At the LAK on r²SCAN geometries level, an O atom (bonded to 1 In, 1 Ga and 1 Zn; 3.19 Å from the defect) at an O vacancy holding one H (charge +1; as H on metal; the missing O was bonded to 1 Ga and 3 Zn; nearest metals Ga at 1.9 Å, Zn at 2.1 Å, Zn at 2.7 Å, Zn at 3.3 Å and Zn at 3.4 Å) in low-density amorphous InGaZnO4 (5.53 g/cm³) (remark: such values missed their lab check; a learned potential made the glass) shows a ¹⁷O NMR quadrupolar coupling parameter C_Q of 4.73 MHz. According to HSE06 on r²SCAN geometries, an O atom (bonded to 2 In and 1 Zn; to 3 In and 1 Zn without the defect; 2.55 Å from the defect) at an O vacancy holding one H (charge +1; as H on metal; the missing O was bonded to 1 In, 1 Ga and 2 Zn; nearest metals Ga at 1.7 Å, In at 2.2 Å, Zn at 2.9 Å, Zn at 3.0 Å and Zn at 3.0 Å) in amorphous indium gallium zinc oxide with an atomic ratio of In:Ga:Zn = 3:1:2 (remark: such values missed their lab check; a learned potential made the glass; includes a lasting rearrangement of the glass; the sign means little, as η is near 1) has a ¹⁷O NMR quadrupolar coupling parameter C_Q of 4.79 MHz. At the r²SCAN level, an O atom (bonded to 1 Ga and 2 Zn; 1.93 Å from the defect) at interstitial H (charge -1; as a hydroxyl; nearest metals Ga at 2.3 Å, Zn at 2.5 Å, Zn at 2.8 Å, Zn at 2.9 Å and Zn at 3.0 Å) in amorphous gallium zinc oxide with an atomic Ga:Zn ratio of 1:1 (remark: such values missed their lab check; a learned potential made the glass; metals trap two of the electrons, and in HSE06 such forms are almost never as stable as charge +1; includes a lasting rearrangement of the glass) shows a ¹⁷O NMR quadrupolar coupling parameter C_Q of 3.41 MHz and a quadrupolar asymmetry parameter ηQ of 0.46. At the HSE06 on r²SCAN geometries level, an O atom (bonded to 1 In and 2 Ga; 3.62 Å from the defect) at an O vacancy holding one H (charge +1; as H on metal; the missing O was bonded to 2 In, 1 Ga and 1 Zn; nearest metals In at 2.1 Å, In at 2.2 Å, Ga at 2.2 Å, Zn at 2.6 Å and Zn at 3.6 Å) in amorphous indium gallium zinc oxide with an atomic ratio of In:Ga:Zn = 1:3:2 (remark: such values missed their lab check; a learned potential made the glass) shows a ¹⁷O NMR quadrupolar coupling parameter C_Q of 4.91 MHz. According to HSE06 on r²SCAN geometries, an O atom (bonded to 4 In; to 3 In without the defect; 3.56 Å from the defect) at an O vacancy (charge 0; the missing O was bonded to 2 In and 1 Zn; nearest metals In at 1.7 Å, In at 1.9 Å, Zn at 2.1 Å, In at 3.4 Å and In at 3.5 Å) in amorphous In-Ga-Zn oxide (In:Ga:Zn = 10:1:1) (remark: such values missed their lab check; a learned potential made the glass; it may ionize in a larger cell) has a ¹⁷O NMR quadrupolar coupling parameter C_Q of 5.15 MHz. At the HSE06 on r²SCAN geometries level, an O atom (bonded to 2 Ga and 1 Zn at 1.82 to 2.02 Å) in amorphous indium gallium zinc oxide with an atomic ratio of In:Ga:Zn = 1:2:1 (pristine, quenched model 3) (remark: such values missed their lab check; a learned potential made the glass) shows a ¹⁷O NMR quadrupolar coupling parameter C_Q of 5.05 MHz. At the LAK on r²SCAN geometries level, an O atom (bonded to 1 In, 1 Ga and 1 Zn at 1.86 to 2.15 Å) in amorphous indium gallium zinc oxide with an atomic ratio of In:Ga:Zn = 2:2:1 (pristine, quenched model 5) (remark: such values missed their lab check; a learned potential made the glass) shows a ¹⁷O NMR quadrupolar coupling parameter C_Q of 5.64 MHz. According to HSE06 on r²SCAN geometries, an O atom (bonded to 2 In and 2 Zn at 1.99 to 2.24 Å) in amorphous indium zinc oxide with an atomic In:Zn ratio of 1:2 (pristine, quenched model 1) (remark: such values missed their lab check; a learned potential made the glass) has a ¹⁷O NMR quadrupolar coupling parameter C_Q of -2.94 MHz.